Crystal	Case	Functional	Remark	Result
Si-Si bond of SiF-Si at a corner of an H-terminated ten-atom silicon cluster (a (111) surface model), oxidized by the HO₂⁻ anion in water	multistep oxidation in 1 M etchant with 3 extra explicit solvent waters	ωB97M-V/C-PCM//B3LYP-D4	this method missed its lab check; the change with temperature is unreliable	log10 of the per-bond transition state theory rate in s⁻¹ at 80 °C in 1 M etchant 4.5
aqueous cleavage of the Si-Si bond of SiH-Si at a corner of a ten-atom cage cut from silicon and capped with H, as on a (111) face (a cluster model of silicon) by acid hydrolysis with H3O⁺	3 additional explicit water molecules, 1 M etchant, direct pathway without adduct formation	PBE0-D3(BJ)/SMD//B3LYP-D4	this method missed its lab check; the change with temperature is unreliable; probably too high, as the hydronium must stay beside the bond	log10 of the per-bond transition state theory rate in s⁻¹ at 80 °C in 1 M etchant -17.6; log10 of the per-bond transition state theory rate in s⁻¹ at 160 °C in 1 M etchant -13.7
reaction of aqueous OH⁻ with Si(SiH₃)₃-Cl (a cluster model of Si after halogen etching) that breaks the Si-Cl bond	extra explicit waters: 4, etchant: 1 M, mechanism: associative	LC-ωPBE-D3(BJ)/SMD//B3LYP-D4	this method missed its lab check; the change with temperature is unreliable; rough, as its top isn't a saddle	log10 of the per-bond transition state theory rate in s⁻¹ at 80 °C in 1 M etchant 6.6
aqueous-phase hydrolysis of the Ti-O linkage by water in the Ti(OH)₃-OTi(OH)₃ cluster representing TiO₂	hydrolysis in pure water, 2 additional explicit water molecules	r2SCAN-D4/SMD//B3LYP-D4	this method missed its lab check; the change with temperature is unreliable; the metal has fewer neighbors than in many solids, so may react far more easily than its film; the metal may hold too few waters; ωB97M-V's barriers on metals are below measured ones; forms with a further bridge, which can be much lower, were left out	log10 of the per-bond transition state theory rate in s⁻¹ at 80 °C in pure H2O 6.3; log10 of the per-bond transition state theory rate in s⁻¹ at 160 °C in pure H2O 5.8
the aqueous cleavage of the Ti-N bond of TiF3-NH2 (a cluster model of the oxidised surface of a nitride of Ti) by H2O2 (keeping its O-O bond)	3 further explicit waters, etchant at 1 mol/L, a path on which the metal first binds the new group	r2SCAN-D4/SMD//B3LYP-D4	this method missed its lab check; the change with temperature is unreliable; the metal has fewer neighbors than in many solids, so may react far more easily than its film; the metal may hold too few waters; ωB97M-V's barriers on metals are below measured ones	log10 of the per-bond transition state theory rate in s⁻¹ at 80 °C in 1 M etchant 6.7
aqueous cleavage of the Si-O bond of SiF-O at a corner of the cage Si4O6, whose other corners bear H (a cluster model of SiO2) by F⁻	extra explicit waters: 3, etchant: 1 M, mechanism: associative	ωB97M-V/C-PCM//B3LYP-D4	this method missed its lab check; the change with temperature is unreliable	log10 of the per-bond transition state theory rate in s⁻¹ at 80 °C in 1 M etchant 5.4
Si-C bond cleavage of the Si(OH)₃-C₂H₅ cluster by the HF₂⁻ anion in aqueous solution (pristine or plasma-exposed low-k film model)	extra explicit waters: 3, etchant: 1 M, mechanism: associative	r2SCAN-D4/SMD//B3LYP-D4	this method missed its lab check; the change with temperature is unreliable	log10 of the per-bond transition state theory rate in s⁻¹ at 80 °C in 1 M etchant -9.5
oxidation of the Si–Ge bond in the SiGe cluster model Si(OH)₃-GeH₃ by H₂SO₅ in aqueous solution	3 extra waters included explicitly, relative to the preassociated etchant at 1 M, multistep oxidation path	LC-ωPBE-D3(BJ)/SMD//B3LYP-D4	this method missed its lab check; the change with temperature is unreliable; ωB97M-V's barriers for Ge and SiGe are far above those from measured etch rates	log10 of the Eyring rate constant per bond (s⁻¹) at 80 °C and 1 M preassociated etchant -3.2; log10 of the Eyring rate constant per bond (s⁻¹) at 130 °C and 1 M preassociated etchant -2.5
Si–H bond cleavage by H2O in the SiH(GeH₃)(OH)–H cluster model of SiGe in aqueous solution	+3 explicit H2O, pure H2O, associative	r2SCAN-D4/SMD//B3LYP-D4	this method missed its lab check; the change with temperature is unreliable	log10 of the per-bond transition state theory rate in s⁻¹ at 80 °C in pure H2O -0.3; log10 of the per-bond transition state theory rate in s⁻¹ at 160 °C in pure H2O 0.5
solution-phase (aqueous) cleavage of Si-O in Si(OH)₃-OH by the OH⁻ ion	extra explicit waters: 2, etchant: 1 M, mechanism: associative	ωB97M-V/C-PCM//B3LYP-D4	this method missed its lab check; the change with temperature is unreliable	log10 of the per-bond transition state theory rate in s⁻¹ at 80 °C in 1 M etchant 6.3
cleavage of the Si-H bond of Si(GeH₃)₃-H (a cluster model of SiGe) by HF₂⁻ with NH₄⁺ in aqueous solution	1 M pre-complexed etchant, +3 explicit H2O, associative route	ωB97M-V/C-PCM//B3LYP-D4	this method missed its lab check; the change with temperature is unreliable	log10 of the Eyring rate constant per bond (s⁻¹) at 80 °C and 1 M preassociated etchant -2.6
Si–O bond cleavage in SiF₃-OHf(OH)₃ (hafnium silicate cluster model) by HF₂⁻ in aqueous solution	extra explicit waters: 3, etchant: 1 M, mechanism: associative	LC-ωPBE-D3(BJ)/SMD//B3LYP-D4	this method missed its lab check; the change with temperature is unreliable; the metal has fewer neighbors than in many solids, so may react far more easily than its film; the metal may hold too few waters; forms with a further bridge, which can be much lower, were left out	log10 of the per-bond transition state theory rate in s⁻¹ at 80 °C in 1 M etchant 4.4
the aqueous cleavage of the Si-Si bond of SiF3-SiH2F (a cluster model of silicon) by water	3 further explicit waters, in pure water, associative path	ωB97M-V/C-PCM//B3LYP-D4	this method missed its lab check; the change with temperature is unreliable	log10 of the per-bond transition state theory rate in s⁻¹ at 80 °C in pure H2O -2.2; log10 of the per-bond transition state theory rate in s⁻¹ at 160 °C in pure H2O -0.9
oxidation of Si(OH)₃-H at the Si-H bond by aqueous H₂O₂ in the presence of HCl	3 extra waters included explicitly, relative to the preassociated etchant at 1 M, multistep oxidation path	LC-ωPBE-D3(BJ)/SMD//B3LYP-D4	this method missed its lab check; the change with temperature is unreliable	log10 of the Eyring rate constant per bond (s⁻¹) at 80 °C and 1 M preassociated etchant -7.4
aqueous ring-opening hydrolysis of SiF₂NH(SiH₂NH) (a cluster representing silicon nitride) via H₃PO₄-assisted Si–N cleavage at SiF₂-NH	extra explicit waters: 3, etchant: 1 M, mechanism: associative	ωB97M-V/C-PCM//B3LYP-D4	this method missed its lab check; the change with temperature is unreliable; another path, with a much lower barrier, may be taken instead; ωB97M-V's Si-N barriers are far below those from measured etch rates	log10 of the per-bond transition state theory rate in s⁻¹ at 80 °C in 1 M etchant 3.6; log10 of the per-bond transition state theory rate in s⁻¹ at 160 °C in 1 M etchant 3.1
the aqueous cleavage of the Si-O bond of Si(OH)F2-OSiH3 (a cluster model of SiO2) by water	no further explicit waters, etchant at 1 mol/L, associative path	DLPNO-CCSD(T)/CBS//B3LYP-D4 plus ωB97M-V/SMD solvation	this method missed its lab check; the change with temperature is unreliable	log10 of the per-bond transition state theory rate in s⁻¹ at 80 °C in pure H2O -7.4; log10 of the per-bond transition state theory rate in s⁻¹ at 160 °C in pure H2O -4.6
Ti(OH)₃-OSi(OH)₃ (cluster model of titanium silicate) undergoing acid hydrolysis of its Ti-O bond by H₃O⁺ in water	with 3 extra water molecules treated explicitly, 1 mol L⁻¹ etchant, via hydrolysis	LC-ωPBE-D3(BJ)/SMD//B3LYP-D4	this method missed its lab check; the change with temperature is unreliable; the metal has fewer neighbors than in many solids, so may react far more easily than its film; the metal may hold too few waters; ωB97M-V's barriers on metals are below measured ones; forms with a further bridge, which can be much lower, were left out	log10 of the per-bond transition state theory rate in s⁻¹ at 80 °C in 1 M etchant 7.2; log10 of the per-bond transition state theory rate in s⁻¹ at 160 °C in 1 M etchant 6.2
oxidation of the Ga–N bond in the GaN cluster model GaCl₂(H₂O)-NH₂ by Br₂ in aqueous solution	multistep oxidation in 1 M etchant with 3 extra explicit solvent waters	LC-ωPBE-D3(BJ)/SMD//B3LYP-D4	this method missed its lab check; the change with temperature is unreliable; a lower path may exist; rough, as its top isn't a saddle; the metal has fewer neighbors than in many solids, so may react far more easily than its film; the metal may hold too few waters; ωB97M-V's barriers on metals are below measured ones	log10 of the per-bond transition state theory rate in s⁻¹ at 80 °C in 1 M etchant -1.7
aqueous-phase scission of the Si-O linkage by HF in the Si(CH₃)(OH)₂-OSiH₃ cluster representing a low-κ SiCOH dielectric	etchant at 1 mol/L, no additional explicit waters, associative path	r2SCAN-D4/SMD//B3LYP-D4	this method missed its lab check; the change with temperature is unreliable	log10 of the per-bond transition state theory rate in s⁻¹ at 80 °C in 1 M etchant -1.7
aqueous oxidation of the Ge-H bond of Ge(SiH₃)₃-H (a SiGe cluster model) by H₂O₂ with NH₃	one-step oxidation mechanism, with 3 additional explicit waters, etchant as a preformed complex at 1 M	PBE0-D3(BJ)/SMD//B3LYP-D4	this method missed its lab check; the change with temperature is unreliable; B3LYP-D4 and ωB97M-V disagree, so the saddle may be misplaced; ωB97M-V's barriers for Ge and SiGe are far above those from measured etch rates	log10 of the Eyring rate constant per bond (s⁻¹) at 80 °C and 1 M preassociated etchant -6.8
aqueous-phase hydrolysis of the Sn-O linkage by water in the Sn(OH)₃-OSn(OH)₃ cluster representing SnO₂	hydrolysis in pure water, 4 additional explicit water molecules	ωB97M-V/C-PCM//B3LYP-D4	this method missed its lab check; the change with temperature is unreliable; the metal has fewer neighbors than in many solids, so may react far more easily than its film; the metal may hold too few waters; ωB97M-V's barriers on metals are below measured ones; forms with a further bridge, which can be much lower, were left out	log10 of the per-bond transition state theory rate in s⁻¹ at 80 °C in pure H2O 5.6; log10 of the per-bond transition state theory rate in s⁻¹ at 160 °C in pure H2O 7.0
the aqueous oxidation of the Ge-H bond of Ge(SiH3)3-H (a cluster model of SiGe) by H2O2 with HF	3 further explicit waters, etchant at 1 mol/L, its parts already together, one-step oxidation	ωB97M-V/C-PCM//B3LYP-D4	this method missed its lab check; the change with temperature is unreliable; B3LYP-D4 and ωB97M-V disagree, so the saddle may be misplaced; probably too high, as this functional overestimates saddles with a long O-O bond; ωB97M-V's barriers for Ge and SiGe are far above those from measured etch rates	log10 of the Eyring rate constant per bond (s⁻¹) at 80 °C and 1 M preassociated etchant -11.3